TlInF3 (C2/m)
functional: HSEsol
theoretical band gap: 3.0 eV

L21 Pd2SnTi, (110) surface, 6.8 Å thick film
functional: hybrid DFT (HSE06)
theoretical band gap: 0.0 eV

Al2H2Sr (P-3m1), (11-20) surface, 6.8 Å thick film
functional: hybrid DFT (HSE06)
theoretical band gap: 0.0 eV

ordered In0.5Al0.5As0.25Sb0.75 (P1)
functional: hybrid DFT (HSE06)
theoretical band gap: 0.8 eV